## Ga-substituted wurtzite AlN (8.33% cation-site substitution), fully relaxed Al₄₄Ga₄N₄₈ supercell, one special quasi-random structure
r2SCAN results
stiffened longitudinal acoustic velocity along c: 10.81 km/s

## monoclinic HfO2 (space group P21/c), F on O's site next to interstitial N, charge +1, spin 1/2, on the O site with 3 Hf at a mean 2.08 Å, about C1 symmetry, nucleus: Hf with 7 O at 2.07 to 2.29 Å and 1 N at 2.27 Å, 2.27 Å from the atom with the most spin
HSE06 results
remark: this charge is never the stable one; the isotropic part lacks core polarization
¹⁷⁷Hf principal hyperfine coupling constant (smallest in magnitude): -11.6 MHz
¹⁷⁷Hf A-tensor eigenvalue of intermediate magnitude: -11.9 MHz
¹⁷⁷Hf HFC principal value Aii (greatest in magnitude): -12.6 MHz

## Re substitutional at the Ti site of freestanding single-layer TiS₃
HSE06 results
remark: a carrier spreads over the cell; such sites, shapes and spins missed their lab check
overall spin moment when the charge is 0: 1 Bohr magnetons
nearest-neighbor distance of the Re atom (to S) in the 0 charge state: 2.43 Å
Bader partial charge on the Re atom, cell charge 0: 1.29 e

## gas-phase dissociation PtMe3(OH) → PtMe2(OH) + CH3
r²SCAN-D4//ωB97X-D3(BJ) results
remark: not checked against measurements
BDE at 0 K: 1.93 eV

## polar orthorhombic (Pca21) HfO2 with Mn on 6.25% of the cation sites and compensating vacancies on 3.12% of the O sites, stress-free, one quasi-random Hf30Mn2O62 cell
LDA results
remark: not checked against measurements
⟨ε∞⟩: 5.21

## anatase-type TiO₂ with a clean exposed (101) plane, ordered monolayer of the thiol C12H26S (R-SH → RS* + H*, R = dodecyl, H* on a surface anion), molecular coverage 3.45 nm⁻², 2 per periodic cell
rev-vdW-DF2 results
remark: this kind of calculation missed its lab check; such changes were mostly too negative; protons moved, so the layer isn't quite the equation's product
surface-dipole contribution to the work function change on coating (vacuum-level step, no band bending): -1.62 eV

## Ni_3 on single-layer WSe₂, not reacted with the substrate
rev-vdW-DF2 results
remark: the same calculation in r2SCAN+rVV10 missed its lab check; rests on an intact structure that is metastable against reacting with the surface; the flat form isn't level
energy of the heaped or upright form less the flat-lying form: 0.55 eV

## amorphous InGaZnO4, In atom (with a share of the trapped electrons; neighbours O at 2.09, 2.12 and 2.19 Å; nearest metal Zn at 2.65 Å; 1.49 Å from the defect) at an O vacancy (charge 0; the missing O was bonded to 1 In and 3 Zn; nearest metals In at 1.5 Å, Zn at 2.0 Å, Zn at 2.1 Å, Zn at 2.2 Å and Ga at 3.9 Å)
r2SCAN results
remark: not checked against measurements; a learned potential made the glass; with the core hole its sign may differ
initial-state In 1s core-level binding energy shift relative to the In average in the defect-free film: 0.46 eV
initial-state contribution to the In 1s binding energy shift, referenced to the same atom with no defect present: 0.64 eV

## AlMe3 adsorbed on GaN(0001), with NH2 on three in four of the top Ga atoms and NH3 on the rest, molecular adsorbate, areal density 0.95 nm⁻²
ωB97M-V//r²SCAN+rVV10 results
remark: not checked against measurements; the slab has an unscreened polarization field; counts from the monomer, though the vapour can be largely dimers
adsorption energy (negative if bound): -1.13 eV

## aqueous [Co(C2O4)(H2O)4], octahedral, quartet, ligand bound by 2 carboxyl O; ligand, in any protonation state: oxalate
B3LYP-D4/C-PCM with no outer waters results
largest harmonic vibrational wave number ν̃: 3828 cm⁻¹

## β-Si₃N₄, carbon-aluminum pair (C_Si–Al_Si), q = 0, point group C1
r2SCAN results
average distance between the defect C atom and 3 neighboring N atoms: 1.388 Å
net integrated spin magnetization: 1 Bohr magnetons

## gaseous trifluoroiodomethane (CF3I), F atom (bonded to C; one of 3 alike), isolated-molecule calculation
HSE06 ΔSCF on r²SCAN+rVV10 geometries results
F 1s core ionization energy (vacuum-level reference, calibrated using one measured peak): 694.54 eV
F 1s core-level shift (CLS) from the line of F bound to H in gas-phase HF: 0.22 eV

## clean Mo(110), surface Mo atom (bonded to 10 Mo, and to Cl and Si of the adsorbate; 0.1 Å above the adsorbate-free surface's top heavy atom; one of 5 alike) beside reacted Si2Cl6 (split into 2 × ClSi (on Mo) and 4 × Cl (on Mo)), adsorption density 0.89 nm⁻²
r²SCAN+rVV10 results
remark: other products may be lower
minimum Mo–Mo bond length: 2.65 Å
maximum Mo–Mo bond length: 3.23 Å
d(Mo–Cl_ads): 2.54 Å
d(Mo–Si_ads): 2.81 Å

## non-crystalline Ta₂O₅ with 4.7 surface OH groups per square nanometer, reaction C5H7O2* + H2 → Hacac + H* at a full inhibitor layer of acetylacetone (enol) (bound by Hacac + OH* → C5H7O2* + H2O; 3.1 per nm²), simulation cell cross-section 1.27 nm²
HSE06-D3(BJ)//r²SCAN+rVV10 results
remark: r2SCAN+rVV10 missed its lab check on layers' densities and losses; one patch of a glass that a learned potential made; the slab has a lower form
energy barrier with respect to the adsorbed state: 1.10 eV
energy of the transition state with respect to the separated reactants: 0.99 eV
reaction energy to the adsorbed products, relative to the separated reactants: 0.94 eV
reaction energy to the fully separated products, referenced to the separated reactants: 2.02 eV
E_des of the gaseous product: 1.08 eV

## TiN(111), with a full layer of O in the places of the next N, and H on one O in three, full inhibitor layer of bis(dimethylamino)dimethylsilane (bound by SiMe2(NMe2)2 + H* → SiC4H12N* + C2H7N), 1.62 nm² cell, 1.8 molecules per nm²
rev-vdW-DF2//r²SCAN+rVV10 results
remark: r2SCAN+rVV10 missed its lab check on layers' densities and losses; sensitive to the site; some protons have moved; this layer may not form
mean reaction energy per molecule: -1.14 eV
reaction energy of putting back the most weakly held molecule: -0.65 eV

## isolated He⁰–F⁰ atom pair, lowest electronic state found, relative to the separated-atom limit
scalar-relativistic Hartree-Fock results
remark: not checked against measurements
pair potential V(r) at r = 1.2 Å: 2.977 eV
pair potential V(r) at r = 1.3 Å: 2.008 eV
pair potential V(r) at r = 1.4 Å: 1.343 eV
pair potential V(r) at r = 1.5 Å: 0.891 eV
pair potential V(r) at r = 1.6 Å: 0.587 eV
pair potential V(r) at r = 1.8 Å: 0.250 eV

## O vacancy near the SiO₂/Si(001) interface (model 2), 1.4 Å into the Si from interface 1, total charge +1, reaction: Si-H-Si → Si-Si + H on a nearby anion
HISS + transition-state theory with a kT/h prefactor results
remark: one path at one site in one model; not checked against measurements
log10 of the ZPE-corrected forward rate constant in s⁻¹ at 125 °C: -10.3
log10 of the ZPE-corrected forward rate constant in s⁻¹ at 400 °C: -0.6
base-10 logarithm of the reverse rate constant (s⁻¹) including zero-point energy at 125 °C: -1.2
base-10 logarithm of the reverse rate constant (s⁻¹) including zero-point energy at 400 °C: 4.8

## *CH₃CHC → *CH₂CHC + *H over Ni(111)
rev-vdW-DF2 results
transition-state C–H bond length for the bond being broken: 1.55 Å
magnitude of the TS imaginary frequency with the slab atoms held fixed: 993 cm⁻¹
Q_ads^TS (Bader, net): -0.51 e
ΔZPE‡ (forward): -0.17 eV

## HfZrO4 (space group P-1), La on Hf's site, an ordered alloy
r²SCAN with HSE06 band edges + a polaron self-interaction correction results
remark: a charge may not be stable; such peaks were too low in GaN; this method missed its lab check on levels
peak emission energy Eem for electron capture at charge 0 (if radiative): 3.16 eV

## BF3 adsorbed on bare Ru(0001), coverage 0.99 per nm², intact
rev-vdW-DF2 results
shortest B-Ru bond length between adsorbate and surface: 2.67 Å

## Ni(CH2CHCH2)Cp adsorbed on Al/Ni-terminated NiAl(110) precovered with 0.6 Ni(Cp) per nm², cell cross-section 1.64 nm^2
rev-vdW-DF2 results
sum of net atomic Bader charges over the adsorbate: 0.00 e
work function change upon adsorption, ΔΦ: -0.35 eV
highest harmonic vibrational frequency of the adsorbate: 3152 cm⁻¹

## tetragonal Hf₀.₅Zr₀.₅O₂ (P42/nmc), coherent with the (111) plane of the polar phase at 0% biaxial strain, in its own most stable orientation, one SQS supercell (Hf₁₆Zr₁₆O₆₄)
r²SCAN+rVV10 results
V per cation: 33.31 Å³
average in-plane stress (positive = tensile, negative = compressive): 0.2 GPa

## amorphous In-Ga-Zn-O (In:Ga:Zn = 10:1:1), In atom (neighbours O at 2.10, 2.11, 2.12, 2.20, 2.30 and 2.39 Å; nearest metal In at 3.15 Å; 5.21 Å from the defect) at an O vacancy (charge +1; the missing O was bonded to 3 In; nearest metals In at 1.7 Å, In at 2.1 Å, In at 2.7 Å, In at 3.0 Å and In at 3.5 Å)
r2SCAN results
remark: not checked against measurements; a learned potential made the glass; the structure isn't a minimum in HSE06; this method's Ga and In couplings were 30 to 70% too small in two measured radicals; the isotropic part lacks core polarization; this form is never the stable one in HSE06
¹¹⁵In isotropic hyperfine coupling constant: 65.0 MHz
A_min(¹¹⁵In) (hyperfine principal value of smallest magnitude): 62.3 MHz
principal hyperfine parameter Aii of ¹¹⁵In (second largest in magnitude): 63.0 MHz
¹¹⁵In HFCC (largest-magnitude principal component): 69.7 MHz

## Cl substituting for one Al atom in the outermost atomic layer of Al-terminated Al₃Ti(110), Cl displaced from the lattice site after relaxation
RPBE on rescaled rev-vdW-DF2 geometries results
remark: the same calculation in rev-vdW-DF2 missed its lab check on pure metals
substitution energy of Cl for Al (Cl referenced to gas-phase HCl minus ½ H₂, Al to solid Al): -0.13 eV
ΔE_seg (this site minus the equivalent site at 5.4 Å depth): -2.95 eV